Q: What does OFR2 give for orthorhombic Ru5NiAl6 [Cmmm]?
A: The density of states within about 0.4 eV of the Fermi level is 0.609 states/eV per atom.

Task: estimate the TASK result for tetragonal TiIr2 [I41/amd].
Answer: density of states within about 0.4 eV of the Fermi level 0.587 states/eV per atom

Task: estimate the r2SCAN meta-GGA result for monoclinic Zr2Nb2Cr6CoNi [P2/m] (using the Ta2Nb2Cr6CoNi cell parameters).
Answer: density of states within about 0.4 eV of the Fermi level 1.155 states/eV per atom

Q: What does WC give for Ga2AlTe4 [C2] (remark: doubtful: the cells may differ in a second way, such as a distortion that only some of them made, so their differences needn't come from the stated change)?
A: The density of states within about 0.4 eV of the Fermi level is 0.452 states/eV per atom.

Q: What does r2SCAN meta-GGA give for monoclinic Mn2Fe2PtNi3 [C2/m]?
A: The density of states within about 0.4 eV of the Fermi level is 0.624 states/eV per atom and the largest spin moment on one atom is 3.807 μB.

Task: estimate the r2SCAN+D3(BJ) result for tetragonal VIrGe [P-42m].
Answer: density of states within about 0.4 eV of the Fermi level 0.283 states/eV per atom

Q: What does r2SCAN+rVV10 give for Zr9Pd11 [I4/m] (at 4 GPa)?
A: The density of states within about 0.4 eV of the Fermi level is 0.767 states/eV per atom.

Task: estimate the DFT-LDA result for tetragonal PdTa2O6 [P42/mnm] (using the NiTa2O6 cell parameters) (remark: doubtful: a missing or small moment may come from starting with too little spin, or none).
Answer: density of states within about 0.4 eV of the Fermi level 0.450 states/eV per atom

Task: estimate the N12 result for RuTeCl [P1].
Answer: density of states within about 0.4 eV of the Fermi level 0.512 states/eV per atom

Task: estimate the DFT (PBEsol) result for cubic Ba2ScSnO6 [Fm-3m].
Answer: density of states within about 0.4 eV of the Fermi level 0.715 states/eV per atom

Task: estimate the DFT (PBEsol) result for tetragonal Zr8In4Cd3Ga [I4/mmm] (-1.5% [001] uniaxial strain, lateral dimensions fixed).
Answer: density of states within about 0.4 eV of the Fermi level 0.715 states/eV per atom, energy relative to the unstrained cell 2.369 meV/atom and uniaxial stress, positive in tension -2.317 GPa

Q: What does DFT-LDA give for Ti3AlC2 [P63/mmc] (-3% biaxial strain in the (11-20) plane)?
A: The density of states within about 0.4 eV of the Fermi level is 0.330 states/eV per atom.

Task: estimate the vdW-DF2 result for triclinic Mg3CuTi4N8 [P1].
Answer: density of states within about 0.4 eV of the Fermi level 0.091 states/eV per atom

Q: What does HSE06 hybrid DFT give for tetragonal Mg3WPt12 [P4/mmm]?
A: The density of states within about 0.4 eV of the Fermi level is 0.487 states/eV per atom.

Task: estimate the BLYP result for orthorhombic MoSn2 [Fddd].
Answer: density of states within about 0.4 eV of the Fermi level 0.522 states/eV per atom

Task: estimate the r2SCAN-L result for Cu2CoS3 [Pmmn].
Answer: density of states within about 0.4 eV of the Fermi level 0.658 states/eV per atom

Task: estimate the HSE06 hybrid DFT result for orthorhombic MnFeCo20Pd2 [Amm2].
Answer: density of states within about 0.4 eV of the Fermi level 0.304 states/eV per atom, spin polarisation near the Fermi level -26.58 % and largest spin moment on one atom 3.658 μB

Task: estimate the mBEEF result for trigonal Pt3ZrTeSe7 [P3m1] (pressurized to 1.5 GPa).
Answer: density of states within about 0.4 eV of the Fermi level 0.255 states/eV per atom

Q: What does PBEsol+SOC give for tetragonal Cu9Ni2Au [P4/mmm]?
A: The density of states within about 0.4 eV of the Fermi level is 0.512 states/eV per atom.

Task: estimate the r2SCAN meta-GGA result for orthorhombic Co5Pd2 [Immm] (ferromagnetic order).
Answer: density of states within about 0.4 eV of the Fermi level 0.838 states/eV per atom, spin polarisation near the Fermi level -69.20 % and largest spin moment on one atom 2.010 μB

Q: What does optPBE-vdW give for orthorhombic Mg6Pd8ZnCd [Cmmm]?
A: The density of states within about 0.4 eV of the Fermi level is 0.295 states/eV per atom.

Task: estimate the HSE06 hybrid DFT result for monoclinic Hf2TiWNi2Si6 [Cm] (remark: doubtful: the average over energy may be far from the value at the Fermi level itself, and can even change the other way).
Answer: density of states within about 0.4 eV of the Fermi level 0.364 states/eV per atom

Task: estimate the r2SCAN meta-GGA result for trigonal Pt5Se6Te4 [P-3m1].
Answer: density of states within about 0.4 eV of the Fermi level 0.335 states/eV per atom

Q: What does r2SCAN meta-GGA give for orthorhombic Mg4NiRhPt2Sb4 [I222]?
A: The density of states within about 0.4 eV of the Fermi level is 0.479 states/eV per atom.

Q: What does optB88-vdW give for orthorhombic Sr9Cd4Bi9 [Pbam] (-1% isotropic strain within the (010) plane)?
A: The density of states within about 0.4 eV of the Fermi level is 0.285 states/eV per atom, the energy relative to the unstrained cell is 1.243 meV/atom and the mean in-plane stress, positive in tension is -0.589 GPa.

Q: What does DFT-LDA give for trigonal Hf4Se7Te [P3m1] (-1.5% isotropic strain within the (0001) plane)?
A: The density of states within about 0.4 eV of the Fermi level is 0.176 states/eV per atom.

Q: What does DFT (PBEsol) give for tetragonal Ni2MnSb [P4/mmm]?
A: The density of states within about 0.4 eV of the Fermi level is 0.708 states/eV per atom, the spin polarisation near the Fermi level is 0.74 %, the largest spin moment on one atom is 3.338 μB and the energy relative to the Fm-3m order is 116.5 meV/atom.

Q: What does r2SCAN meta-GGA give for trigonal Ti2WSi3C6 [P3m1]?
A: The density of states within about 0.4 eV of the Fermi level is 0.208 states/eV per atom.

Task: estimate the SCAN+rVV10 result for TiW2AlC2 [P63/mmc] (-1.5% biaxial strain in the (0001) plane).
Answer: density of states within about 0.4 eV of the Fermi level 0.395 states/eV per atom

Q: What does r2SCAN meta-GGA give for orthorhombic Ba5Sr3Ca2Zn2 [Imm2]?
A: The density of states within about 0.4 eV of the Fermi level is 1.194 states/eV per atom.

Task: estimate the HSE06 hybrid DFT result for orthorhombic FePt2Zn [Pmmm] (magnetic configuration: parallel).
Answer: density of states within about 0.4 eV of the Fermi level 0.281 states/eV per atom, spin polarisation near the Fermi level -32.23 % and largest spin moment on one atom 3.569 μB

Task: estimate the r2SCAN meta-GGA result for orthorhombic CoGe2 [Cmce].
Answer: density of states within about 0.4 eV of the Fermi level 0.392 states/eV per atom